We ran r2SCAN+rVV10 on the band of the wag of SH2 bonded to Zn (mixed with the rock of SH2 bonded to Zn; the higher in wavenumber of 2 such; 2 modes per cell) at the reacting site before the step S-H* + MoO2Cl2 → S-MoO2Cl* + HCl on ZB ZnS(110) at a coverage of 1 H2S per top-layer Zn (2/3 as H2S*, 1/3 as SH* + H*) (1.2 nm² cell) and found that its relative contribution of the named vibration to the band is 69 %. When the band of the skeletal bend at Si bonded to three C and three Mo (mixed with the Mo-C stretch of CH3 bonded to Mo and Si; symmetric Mo-Si stretch of Si bonded to three C and three Mo; one mode per cell) at the reacting site after the step SiMe3(NMe2) → SiMe3* + NMe2* on uncovered (110) face of molybdenum (1.1 nm² cell) is calculated with r2SCAN+rVV10 (remark: the product may have lower forms), the relative contribution of the named vibration to the band is 32 %. We ran r2SCAN+rVV10 on the band of the rock of CH3 bonded to N (the 3rd highest in wavenumber of 4 such; 5 modes per cell) at the reacting site after the step O-SiMe3* + SiH(NMe2)3 → O-SiH(NMe2)2* + SiMe3(NMe2) (earlier: SiMe3(NMe2) binds at O-H and loses NMe2 as HNMe2) on α-cristobalite SiO2(101) with a single-silanol density of 4.9 nm⁻² (1.6 nm² cell) (remark: the product may have lower forms) and found that its relative contribution of the named vibration to the band is 76 %. When the band of the antisymmetric deformation of CH3 bonded to N (mixed with the umbrella of CH3 bonded to N; the highest in wavenumber of 3 such; one mode per cell) at the reacting site after the step SiMe3(NMe2) → SiMe3* + NMe2* on Ru(0001) surface with a (2×2) overlayer of O in hcp hollows at 0.25 ML coverage (1.0 nm² cell) is calculated with r2SCAN+rVV10 (remark: the product may have lower forms), the relative contribution of the named vibration to the band is 65 %. When the band of the rock of CH3 bonded to C (mixed with the rock of CH3 bonded to N; one mode per cell) at the reacting site after the step N-Hf(NH2)(NEtMe)2* + NH3 → N-Hf(NH2)2(NEtMe)* + HNEtMe (earlier: Hf(NEtMe)4 binds at N-H and loses NEtMe as HNEtMe, then NH3 replaces the grafted group's NEtMe with NH2, releasing HNEtMe) on (0001)-oriented β-Si3N4 with 6.0 NH2 and 6.0 NH surface species per nm² (1.5 nm² cell) is calculated with r2SCAN+rVV10 (remark: the product may have lower forms), the relative contribution of the named vibration to the band is 44 %. We ran r2SCAN+rVV10 on the band of the bend of OH bonded to two Hf (mixed with the bend of OH bonded to Hf and Mo; the 3rd highest in wavenumber of 4 such; one mode per cell) at the reacting site after the step O-H* + MoO2Cl2 → O-MoO2Cl* + HCl on HfO2 (amorphous, surface OH: 6.7 nm⁻²) (1.2 nm² cell) (remark: one small patch, and a learned potential made the glass; the product may have lower forms) and found that its relative contribution of the named vibration to the band is 54 %. We ran r2SCAN+rVV10 on the band of the bend of CH bonded to two C and Ir (mixed with the C-C stretch of CH bonded to two C and Ir; the 2nd highest in wavenumber of 6 such; one mode per cell) at the reacting site after the step RuCp2 → Ru(C5H5)* + C5H5* on Ir(111) with fcc-site O at one-quarter-monolayer coverage in a (2×2) arrangement (1.0 nm² cell) (remark: the product may have lower forms) and found that its relative contribution of the named vibration to the band is 54 %. When the band of the rock of SiH3 bonded to O (mixed with the skeletal bend at SiH3 bonded to O; 2 modes per cell) at the reacting site before the step O-SiH3* + H2O → O-SiH2(OH)* + H2 (earlier: SiH3(NiPr2) binds at O-H and loses NiPr2 as HNiPr2) on InGaZnO4 (amorphous, surface OH: 6.9 nm⁻²) (1.2 nm² cell) is calculated with r2SCAN+rVV10 (remark: one small patch, and a learned potential made the glass), the relative contribution of the named vibration to the band is 75 %. We ran r2SCAN+rVV10 on the band of the bend of CH bonded to two C (mixed with the C-C stretch of CH bonded to two C; the highest in wavenumber of 9 such; one mode per cell) at the reacting site after the step O-H* + SiPh(OMe)3 → O-SiPh(OMe)2* + MeOH on hydroxylated α-Al2O3(0001) (15.3 bridging OH/nm²) (1.4 nm² cell) (remark: the product may have lower forms) and found that its relative contribution of the named vibration to the band is 73 %. When the band of the bend of SiH bonded to Ge and two Si (mixed with the bend of SiH bonded to three Si; 3 modes per cell) beside the reacting site before the step SiH2Cl2(g) → SiHCl2* + H* (at two bonded surface atoms (bare Ge and bare Ge)) on Si(110) slab with H atoms on the remaining surface sites (1.3 nm² cell) is calculated with r2SCAN+rVV10, the relative contribution of the named vibration to the band is 60 %. When the band of the rock of CH3 bonded to Si (the highest in wavenumber of 3 such; 3 modes per cell) at the reacting site after the step O-H* + SiMe3(NMe2) → O-SiMe3* + HNMe2 on GaAs(110) with OH and H coadsorbed one per site on all first-layer Ga and As atoms respectively (1.4 nm² cell) is calculated with r2SCAN+rVV10 (remark: the product may have lower forms), the relative contribution of the named vibration to the band is 73 %.